Q: What does r²SCAN+rVV10 give for perovskite CaTiO3 with 1 Ga for Ti and 1 Ta for Ti in 8 formula units (lowest arrangement found, stress-free, space group P1) (remark: not checked against measurements)?
A: The mean bond length of Ga is 1.984 Å, the shortest bond of Ga is 1.973 Å, the effective coordination number of Ga is 6, the largest displacement of Ga from its ideal site is 0.01 Å and the largest displacement of O from its ideal site is 0.50 Å.